| Compound | Space group | experiment | Theory | Net magnetic moment [μB per atom] |
|---|---|---|---|---|
| La327-2222 | Cmcm | - | r2SCAN+U | 0.25 |
| RbMg4Mn6O15 | Im-3m | - | r²SCAN | 0.81 |
| FeO₈S₂ | C2/m | - | r2SCAN+U+rVV10 | 0.55 |
| CoPd2Se2 | Ibam | - | r²SCAN | 0.00 |
| CuO₂₁P₆Ta₂ | P2₁/c | - | r²SCAN | 0.03 |
| super-tetragonal bismuth ferrite | - | BiFeO3 (perovskite): saturation moment per atom = 0.01 μB (in a saturating field, 5 K, weak ferromagnetism of canted antiferromagnet, epitaxial film, SQUID magnetometry) | r2SCAN+U | 0.00 |
| tetragonal Heusler FeRh₂Sb | - | FeRh2Sb (phase not stated): saturation moment per atom = 0.7 μB (77 K, in 7 kOe) | r²SCAN | 0.90 |
| Nb₂O₆V | P4₂/mnm | - | r2SCAN+U | 0.00 |
| EuPdP | P63/mmc | - | r²SCAN | 2.22 |
| AsMnNi | P-62m | - | r²SCAN | 0.00 |
| CuNiF5 | P-1 | - | r²SCAN | 0.29 |
| Bi₂CoNiO₆ | P2₁/c | - | r²SCAN | 0.12 |